Simulation summary

With RPBE//r2SCAN+rVV10, we obtain for the reaction O-H* + FeCp2 → O-Fe(C5H5)* + CpH (first ligand exchange) on hydroxylated monoclinic HfO2(-111), with 2.3 terminal OH and 2.3 bridging OH per nm² (1.31 nm² cell) (remark: not checked against measurements; the path was followed in a higher electronic state) an energy change from separated reactants to products still adsorbed on the surface of 2.28 eV and a ΔE_des of the gaseous product of -0.32 eV. With rev-vdW-DF2, we obtain for the reaction SiH2I2* → SiHI2* + H* on Si-terminated CoSi2(111) precovered with 0.7 iPr-dad per nm² (1.49 nm² cell, iPr-dad: 1,4-diisopropyl-1,4-diazabutadiene) (remark: the saddle is mainly another motion than the bond's breaking) a d(Si–H) at the transition state for the bond being cleaved of 1.54 Å, an imaginary frequency of the transition state (magnitude, rigid slab) of 25 cm^-1, a total net Bader charge of the adsorbed species in the TS geometry of -0.10 e and a change in forward activation energy on including zero-point energy of -0.05 eV. Calculations on a periodically ordered alloy containing 1 Be_Ge per 16 Ge lattice sites in Ge (Fd-3m, cubic) (neutral Ge15Be cell of symmetry R3m, in tension along [111], other stresses relaxed) with r2SCAN yield a lateral strain in the [1-10] direction at 1% elongation of -0.1 %, a lateral strain in the [1-10] direction at 2.5% elongation of -0.4 %, a lateral strain in the [1-10] direction at 5% elongation of -1.0 %, a lateral strain in the [1-10] direction at 7.5% elongation of -1.5 %, a lateral strain in the [1-10] direction at 10% elongation of -1.8 % and a lateral strain in the [1-10] direction at 12.5% elongation of -2.0 %. With PBEsol, we obtain for the band of the symmetric N-C stretch of CH3 bonded to N (the lower in wavenumber of 2 such; one mode per cell) at the reacting site after the step Hf-O-H* + SiH(NMe2)3 → Hf-O-SiH(NMe2)2* + HNMe2 (earlier: HfCl4 binds at O-H and loses Cl as HCl, then H2O replaces the grafted group's Cl with OH, releasing HCl (three times)) on α-cristobalite SiO2(101) with a single-silanol density of 4.9 nm⁻² (1.6 nm² cell) (remark: such values missed their lab check in r2SCAN+rVV10; the product may have lower forms) a ν̃_harm of 945 cm^-1. Calculations on a Zn atom (bonded to 4 O at 1.88 to 2.02 Å; 1.5 Å from the defect's centre; 2.3 Å into the amorphous In3GaZn2O8 from the interface) at an In vacancy with added H (charge -2; 2.3 Å into the amorphous In3GaZn2O8 from the interface) in a stack of all-amorphous Al2O3-on-In3GaZn2O8 stack with HSE06 (remark: one small model of the interface; includes a wider rearrangement of the stack; atoms move off their sites) yield a Zn IAO charge (ground state) of 1.51 e. With r2SCAN+rVV10//rev-vdW-DF2, we obtain for Al(CH3)2Cl* → Al(CH3)Cl* + CH3* on F-precovered, Al-terminated RuAl(100) (13.0 F/nm²) (1.07 nm² cell) (remark: the same calculation in rev-vdW-DF2 missed its lab check on clean surfaces' barriers; the surface itself rearranges; the layer rearranges into a higher form than its reference, and a lower one may exist; an adsorbed state may be short-lived; the barrier may be too high, as the path starts above the reactants' lowest state) an energy barrier for the surface reaction from the adsorbed initial state of 0.91 eV. With harmonic transition-state theory on r2SCAN+rVV10//rev-vdW-DF2, we obtain for the bond scission of adsorbed H2O that gives OH* and H* on iridium (100) (remark: the same calculation in rev-vdW-DF2 missed its lab check on barriers) a log10 kf(200 °C) in s⁻¹ of 5.3, a log10 kf(300 °C) in s⁻¹ of 6.5, a log10 kf(400 °C) in s⁻¹ of 7.2, a 300 °C reverse rate constant per site at unit coverages, log10(k/s⁻¹) of 2.1 and a base-10 logarithm of the reactive sticking coefficient at 300 °C of -2.5. Calculations on F on O's site next to Sc on Hf's site in HfZrO4 (Pc) (polar orthorhombic phase, Hf and Zr in alternate (001) planes, charge +1, spin 1/2, on the O site with 2 Hf and 1 Zr at a mean 2.11 Å, about C1 symmetry, nucleus: O with 1 Hf at 2.02 Å, 1 Zr at 2.13 Å and 1 Sc at 2.14 Å, 2.78 Å from the atom with the most spin) with r2SCAN on HSE06 geometries (remark: a lower, rearranged state exists) yield a ¹⁷O NQCC of 1.64 MHz and an atomic spin population (Voronoi partitioning) of 0.027 electrons. Calculations on a surface Ta atom (bonded to 4 N, and to C of the adsorbate; 0.7 Å below the adsorbate-free surface's top heavy atom; one of 2 alike) beside reacted CF (split into C (on N and Ta) and F (on Ta)) on bare cubic TaN(100), distorted (coverage 0.65 per nm²) with PBEsol ΔSCF on r2SCAN+rVV10 geometries (remark: its lab check passed, but had no case like this; the thin slab distorts; the surface is metastable, as it has a lower form; the slab is probably too thin, so it may be 0.4 eV off; other products may be lower) yield a XPS chemical shift of Ta 4f7/2 from the substrate component of -0.44 eV. Calculations on the reaction O-H* + O-La(iPrCp)2* → (O)2La(iPrCp)* + iPrCpH (later ligand exchange; following O-H* + La(iPrCp)3 → O-La(iPrCp)2* + iPrCpH; the grafted La is bonded to one O and two OH of the surface) on hydroxylated hexagonal La2O3(0001) with a surface OH concentration of 10.0 × 10¹⁴ cm⁻² (1.20 nm² cell) with r2SCAN+rVV10 (remark: this method missed its lab check on barriers) yield an activation energy barrier (Ea) of 0.89 eV, an Eb,rev referenced to the adsorbed products of 0.07 eV and a maximum uphill energy along the full pathway through desorption, from any state to any later one of 1.87 eV. Calculations on the reactant complex of the gas-phase protolysis ScCp2Cl + HCl → ScCpCl2 + CpH (singlet) with ωB97M-V//ωB97X-D3(BJ) (remark: not checked against measurements) yield an enthalpy relative to the separated reactants at 298 K of -39.1 kJ mol⁻¹. With r2SCAN+rVV10, we obtain for the reaction Al(CH3)3(g) → Al(CH3)2* + CH3* (dissociative adsorption) at the two atoms of one dimer (bare Si and bare Si) on otherwise H-covered 3C-SiC(001)-2×1 (1.52 nm² cell) (remark: not checked against measurements) a ΔE_ads before reaction (negative if bound) of -1.22 eV and a product energy referenced to the separated reactants of -3.38 eV. With HISS, we obtain for O interstitial near the amorphous Al2O3/amorphous InGaZnO4 interface (6.0 Å into the amorphous InGaZnO4 from interface 2, bonded to 2 O at charge +2, bonded to 1 Ga + 3 In + 1 Zn at charge -2) (remark: one site in one model; shallow levels aren't counted; includes a wider rearrangement of the stack; the defect moves or rebonds away from this site) a stable charge state at the VBM of amorphous InGaZnO4 of 2 e and a stable charge state with the Fermi level at the conduction band minimum of a-InGaZnO4 of -2 e. Calculations on a Fe interstitial (Fe_i) in β-Si3N4 (P63/m, hexagonal) (neutral, 2 unpaired electrons, averaged over directions) with r2SCAN + T-matrix and Boltzmann transport (remark: this method missed its lab check; leaves out scattering by the defect's spin or reorientation; may not be converged in the phonon mesh; this method makes the pure crystal's conductivity far too high; rough, as an atom is too loosely held to be harmonic) yield a phonon thermal conductivity at 300 K and a defect density of 1 × 10¹⁷ cm⁻³ of 204 W/(m·K), a κ_lat(300 K) at a defect concentration of 1×10¹⁸ cm⁻³ of 199 W/(m·K), a kL (300 K, defect conc. 1e19 cm⁻³) of 182 W/(m·K), a kph (300 K, defect conc. 1e20 cm⁻³) of 124 W/(m·K) and a κL at 300 K with 1 × 10²¹ defects/cm³ of 43.6 W/(m·K). Calculations on the reaction Cu(hfac)(cod)* → Cu(hfac)* + cod* on Al-terminated θ-CuAl2(001) precovered with 1.6 CH3CH(CH2)CH3 per nm² (1.83 nm² cell, cod: 1,5-cyclooctadiene, hfac: hexafluoroacetylacetonate) with rev-vdW-DF2 (remark: the layer has a lower arrangement that the search missed; the saddle has no imaginary mode on a rigid slab; the surface itself rearranges; the layer rearranges into a lower form than its reference; further bonds break past the saddle) yield a d(Cu–C) at the transition state for the bond being cleaved of 3.53 Å, a total net Bader charge of the adsorbed species in the TS geometry of -3.12 e and a change in forward activation energy on including zero-point energy of -0.03 eV. Calculations on the Ru solute atom at the (110) surface of W (Im-3m, cubic) (unreconstructed, with the step along [1-11], on the vicinal (5 4 -1) surface with terraces 11.6 Å wide, one Ru per 8.2 Å of step, with Ru as an adatom on the terrace) with PBEsol yield a magnetic moment on the Ru atom of 0.0 Bohr magnetons. With r2SCAN+rVV10, we obtain for the band of the C-H stretch of CH bonded to two C and Ru (the higher in wavenumber of 2 such; 3 modes per cell) at the reacting site after the step aniline → NHPh* + H* (aniline dissociates at a bond to H) on clean Ru(0001) (1.0 nm² cell) (remark: not checked against measurements; the product may have lower forms) an IR band intensity per simulation cell (electric field along the surface normal) of 0.6 km/mol. Calculations on an O atom (bonded to 2 In and 2 Zn at 1.97 to 2.20 Å) in amorphous In-Zn-O with In:Zn = 1:2 (defect-free, quenched sample 3) with r2SCAN (remark: such values missed their lab check; a learned potential made the glass) yield a nuclear quadrupole coupling constant C_Q of ¹⁷O of 1.64 MHz and an EFG tensor asymmetry of 0.74. Calculations on Lu2Ni2Al (Immm, orthorhombic) with TASK (remark: not checked against measurements) yield a spin-summed Fermi surface area of 22.2 Å⁻², an average carrier speed at the Fermi level of 5.69 ×10⁵ m/s and an electronic density of states at the Fermi energy, N(EF) of 0.467 states/(eV atom). Calculations on a C atom (in C3H7O; bonded to 3 H and C; one of 2 alike) of reacted iPrOH (split into C3H7O (on Ti) and H (on Ti)) on clean Ti(0001) (coverage 0.84 per nm²) with RPBE ΔSCF on r2SCAN+rVV10 geometries (remark: not checked against measurements; other products may be lower) yield a core-level C 1s binding-energy shift (relative to C bonded to 3 H and C in gaseous iPrOH, a mean over 2 such atoms, after adding the adsorbate-free surface's work function) of -1.26 eV. With RPBE on rescaled rev-vdW-DF2 geometries, we obtain for Nb_Co in CoSi(100) (Co/Si-terminated, site depth 4.3 Å) (remark: the same calculation in rev-vdW-DF2 missed its lab check on pure metals; the clean slab may be magnetic) an E_f(Nb_Co) vs. solid Nb and FM bulk Co of 2.33 eV. With LAK on r2SCAN geometries, we obtain for an In atom (neighbours O at 2.08, 2.10, 2.11, 2.21 and 2.22 Å; nearest metal In at 3.31 Å; 2.68 Å from the defect) at interstitial H (charge +1; as a hydroxyl; nearest metals In at 2.7 Å, In at 2.7 Å, In at 2.7 Å, In at 3.2 Å and In at 3.8 Å) in amorphous In2O3 (remark: such values missed their lab check, which had only other elements; a learned potential made the glass; the structure isn't a minimum in HSE06) a ¹¹⁵In quadrupolar coupling constant C_Q of 202 MHz and an EFG tensor asymmetry of 0.48. With PBEsol at r2SCAN's lattice, we obtain for a Hf–Si defect pair (HfZr–SiZr) in monoclinic ZrO2 (charge 0, C1 symmetry, local vibrational mode: the 3rd highest of 3) (remark: its lab check passed, but had no case like this; the structure may be metastable in r2SCAN; may lie within the host's longitudinal optical band) a ν_harm of 804 cm^-1. With HSE06, we obtain for Zr on Al's site next to interstitial N in wurtzite AlN (P63mc) (charge +1, spin 1/2, about C1 symmetry, nucleus: N with 1 N at 1.34 Å, 2 Al at 1.87 to 1.91 Å and 1 Zr at 2.16 Å, part of the defect, 1.34 Å from the atom with the most spin) a nitrogen-14 hyperfine interaction tensor eigenvalue closest to zero of -8.42 MHz, a nitrogen-14 hyperfine interaction tensor eigenvalue with the middle absolute value of -9.50 MHz, an A(¹⁴N) principal value (largest in magnitude) of 36.6 MHz and a core-polarization correction to the ¹⁴N Fermi-contact hyperfine coupling of -14.6 MHz. With optB88-vdW//rev-vdW-DF2, we obtain for the reaction 2 Ni(PF3)4(g) + 3 Al(CH3)3(g) → Ni2Al3(s) + 8 PF3(g) + 9/2 C2H6(g) (remark: this method missed its lab check, putting depositions too far uphill) a reaction energy without zero-point or thermal corrections of -1.70 eV, a free energy of reaction, ΔGr, at 200 °C and a partial pressure of 1 bar for each gas of -6.26 eV, a free energy of reaction, ΔGr, at 300 °C and a partial pressure of 1 bar for each gas of -7.18 eV and a free energy of reaction, ΔGr, at 400 °C and a partial pressure of 1 bar for each gas of -8.05 eV. With r2SCAN on PBEsol geometries, we obtain for amorphous-phase Mo54Si36N10 (melt-quenched) (remark: a learned potential made the glass) a D(EF) of 0.54 states/(eV atom). With ωB97M-V/C-PCM//B3LYP-D4, we obtain for Si-H bond breaking by aqueous HF2⁻ etchant on silicon (Si(SiH3)3-H cluster model) (1 further explicit water, etchant at 1 mol/L, associative path) (remark: this method missed its lab check; no saddle was found, so a constrained structure stands in for it; with so few waters the separated reactants lie too high, so the etchant seems too reactive) a relative Gibbs energy of TS2 (Si-H cleavage and H transfer, 25 °C, separated reactants = 0) of 93.8 kJ mol⁻¹. With r2SCAN with HSE06 band edges + a polaron self-interaction correction, we obtain for Sr on Sc's site in cubic Sc2O3 (Ia-3) (on the 8a site with 6 O neighbours at a mean 2.12 Å) (remark: a lower state may be missing; a charge may not be stable; this method missed its lab check on levels) a zero-phonon line for electron capture in charge state 0 of 4.71 eV, a lattice relaxation energy for electron capture by the 0 charge state of 1.19 eV, an average phonon energy ⟨ħω⟩ for electron trapping at a defect of charge 0 of 62 meV, a HR factor S, lower limit (e⁻ capture, charge state 0) of 19.3, a classical energy barrier to non-radiative electron capture by the defect in charge state 0 of 2.61 eV and an emission FWHM at 300 K for electron capture in charge state 0 of 0.70 eV. With r2SCAN+rVV10 on r2SCAN geometries, we obtain for cleavage fracture on a (111) plane decorated with P_Rh substitutional defects in Rh (Fm-3m, cubic) (4.0 P per nm² or 1 per 4 primitive cells of the plane, neutral cell, cut between atomic planes 2.19 Å apart) (remark: not checked against measurements) a change in work of separation per P solute atom vs. the undoped crystal, without surface relaxation of -1.12 eV, a maximum traction under rigid separation (estimated at the r2SCAN peak-traction opening) of 32.0 GPa and a relative change in peak traction compared with the pure crystal, estimated at the r2SCAN peak opening of -13.8 %. With HSE06 on r2SCAN geometries, we obtain for an O atom (bonded to 4 In; to 3 In without the defect; 1.92 Å from the defect) at an O vacancy (charge +2; the missing O was bonded to 4 In; nearest metals In at 2.3 Å, In at 2.4 Å, In at 2.5 Å, In at 2.8 Å and In at 3.0 Å) in amorphous In-Ga-O with In:Ga = 2:1 (remark: such values missed their lab check; a learned potential made the glass) a nuclear quadrupole coupling constant C_Q of ¹⁷O of -3.66 MHz. With PBE0-D3(BJ)/SMD//B3LYP-D4, we obtain for the NH3-aided aqueous reaction of water with the SiGe model cluster SiH3-GeH3 that breaks the Si–Ge bond (3 further explicit waters, etchant at 1 mol/L, direct path with no adduct) (remark: this method missed its lab check; the change with temperature is unreliable; ωB97M-V's barriers for Ge and SiGe are far above those from measured etch rates) a log10 of the per-bond transition state theory rate in s⁻¹ at 80 °C in 1 M etchant of 2.0. Calculations on an O atom (bonded to 4 In; 3.49 Å from the defect) at an O vacancy (charge 0; the missing O was bonded to 1 In and 2 Zn; nearest metals Zn at 1.6 Å, Zn at 1.6 Å, In at 1.8 Å, In at 3.1 Å and In at 3.6 Å) in amorphous In-Zn-O with In:Zn = 5:1 with r2SCAN (remark: not checked against measurements; a learned potential made the glass; with the core hole its sign may differ) yield an initial-state chemical shift of the O 1s binding energy from its mean in the defect-free film of -0.02 eV and an initial-state oxygen 1s core-electron binding energy minus that of the same atom without the defect of -0.13 eV.